{"compound": "MgSc3S", "space_group": "Pm-3m", "method": "DFT-r2SCAN", "lightness in the CIE L*a*b* color space": 77, "CIELAB a*": -2, "color parameter b*": 6, "chroma C*": 6}
{"compound": "GeAsTe2", "space_group": "Pmmm", "method": "r2SCAN+rVV10", "g(EF) [per eV per atom]": 0.48}
{"compound": "CdNa2SiO4", "space_group": "I-4", "method": "DFT-r2SCAN", "conduction-band effective mass [m_e]": 0.45}
{"compound": "L10 PtNi", "space_group": "P4/mmm", "method": "DFT-r2SCAN", "imaginary part of the interband dielectric function at 3 eV": 12, "imaginary part of the interband dielectric function at 5 eV": 5.2}